According to r2SCAN+rVV10, Y2Mg4C3Se (P21/c) has a cell volume per atom of 18.7 Å^3/atom.